Calculated properties

Ta3VC4 in Pm-3m by PET-MAD-S 1.6 (machine-learned potential) → shear sound speed (polycrystalline) 3.495 km s⁻¹, Debye characteristic temperature from elastic data 524.9 K
Cs2O2Zn in Ibam, no. 72 by PBEsol → low-frequency dielectric constant 16.0
Pb2Si3Ge5 in R3m by r2SCAN → N(E) within ~0.2 eV of E_F 0.104 states/eV per atom
In3Se4V in I-43m, no. 217 by PBEsol → lowest Γ-point phonon frequency excluding acoustic modes (imaginary reported as negative) 28.19 cm⁻¹
Cd2Hg2S2SeTe in Pm, no. 6, +2% [010] uniaxial strain by Stillinger-Weber (force field) → energy relative to the unstrained structure 2.103 meV per atom, axial stress under uniaxial loading (tensile positive) 1.220 GPa
Na2Ge2O5 in C2/m by LDA+U → average volume per atom 12.7 Å³ per atom
NiAs-type scandium monotelluride by PET-OMAD-S (machine-learned potential) → average volume per atom 24.5 Å³ per atom
Cu3TaS3Te in R3m, +3.38% shear strain between [0001] and [1-100] by HSE06 → lowest Γ-point phonon frequency excluding acoustic modes (imaginary reported as negative) 74.71 cm⁻¹
GeS2Sn in C2/m, no. 12 by SOGGA11 → average volume per atom 20.7 Å³ per atom
BiCsF6Hg in P312, no. 149 by HISS → lowest Γ-point phonon frequency excluding acoustic modes (imaginary reported as negative) -35.70 cm⁻¹
CoGa2Nb in P4/mmm, no. 123 by OFR2 → net magnetic moment μ 0.13 μ_B/atom
GeSi3 in P-4m2, no. 115, [100], [001] shear strain component = +3% by GFN1-xTB (tight binding) → energy relative to the unstrained structure 3.331 meV per atom, shearing stress (τ) 1.569 GPa
Cu2P2Ti in P-3m1, no. 164 by HSE12s → calculated VBM–CBM gap 0.00 eV
AlCuHg2S2Se2 in Fmm2, no. 42 by TM → excess enthalpy over a mechanical mixture of I-42m CuHg2AlS4 and I-42m CuHg2AlSe4 5.533 meV per atom
Cl4KRb2Tl in P2/m, no. 10, fixed Rb2KTlBr4 cell by r2SCAN (remark: without LO-TO splitting) → highest Γ-point phonon frequency 128 cm⁻¹
AtLa3O4 in P4/mmm, no. 123 by PBEsol (remark: without LO-TO splitting) → highest Γ-point phonon frequency 505 cm⁻¹
Ag6Ca3In2Sr in Pm, no. 6 by PET-OMat-S (machine-learned potential) → shear sound speed (polycrystalline) 1.532 km s⁻¹, Debye characteristic temperature from elastic data 174.7 K
Co2NiRu2 in P2/m, no. 10 by PBEsol+SOC → N(E) within ~0.4 eV of E_F 1.273 states/eV per atom, highest spin moment of any atom 1.706 Bohr magnetons, maximum absolute m_orb over all atomic sites 0.080 Bohr magnetons, excess enthalpy over a mechanical mixture of R-3m Ru2Co3 and R-3m Ru2Ni3 2.242 meV per atom
AgBF4 (silver tetrafluoroborate) in Cmcm, no. 63, fixed NaBF4 cell by HSE06 → mean nearest-neighbor separation 1.564 Å, ⟨d⟩ from the Ag site to its 8 NNs 2.505 Å
Co2Sb2Zr in I4/mmm, no. 139 by PBEsol+DMFT → calculated VBM–CBM gap 0.00 eV
CuTe (copper monotelluride) in R3m, no. 160 by optB88-vdW → N(E) within ~0.2 eV of E_F 0.669 states/eV per atom
AlAs2Ga2P in I-4m2, no. 119 by LDA → bulk elastic modulus 81 GPa
BaCdGaPt2 in I-4m2, no. 119 by HSE06 → average volume per atom 22.8 Å³ per atom
CoCN2 in P63/mmc, -1% biaxial strain in the (0001) plane by r2SCAN → a-axis lattice constant 2.958 Å, lattice parameter c 9.189 Å, density ρ 4.720 g/cc, mean nearest-neighbor separation 1.427 Å, shortest Co–neighbor distance in the first coordination shell 2.013 Å, distance from cobalt to the furthest atom in its first coordination sphere 2.013 Å
Co4Nb3Si4Ta in P-43m, no. 215 by LDA → average volume per atom 14.2 Å³ per atom
Ge5Si in P3m1, no. 156, -0.8% [0001] uniaxial strain by PBEsol on HSE06 bands with spin–orbit coupling (remark: doubtful) → 300 K hole mobility μ_p, avg. over crystal directions 2534 cm2/V·s, hole mobility along the stress direction at room temperature 4980 cm2/V·s, mean transverse hole mobility μ_h (⊥ loading axis, T = 300 K) 1312 cm2/V·s
Na2InGaTe4 in I-4, at 8 GPa by r2SCAN (remark: without LO-TO splitting) → highest Γ-point phonon frequency 253 cm⁻¹
AlCdCuS3 in Cm, no. 8 by HSE06 → a-axis lattice constant 12.87 Å, lattice parameter b 3.850 Å, lattice parameter c 5.560 Å, density ρ 3.991 g/cc, mean nearest-neighbor separation 2.304 Å, interaxial angle β in the conventional cell 115.4 degrees
VFe3 in Pm-3m, +1% uniaxial strain along [111] by r2SCAN (remark: doubtful) → a-axis lattice constant 3.623 Å, density ρ 7.633 g/cc, mean nearest-neighbor separation 2.545 Å, shortest V–neighbor distance in the first coordination shell 2.545 Å, distance from vanadium to the furthest atom in its first coordination sphere 2.578 Å, average lateral strain -0.898 %
Hf2Pd3Pt3 in Fmmm, no. 69 by PBEsol → E_form -1.01 eV per atom
Al2Te5 in Cmc2_1, no. 36, +1% (001) biaxial strain by rVV10 → energy relative to the unstrained structure 1.071 meV per atom, mean in-plane stress σ_∥ (positive = tensile) 0.496 GPa
Ag2CuMg in Pmm2, no. 25 by PBEsol+SOC → N(E) within ~0.2 eV of E_F 0.282 states/eV per atom, mean Fermi speed 10.37 10⁵ m/s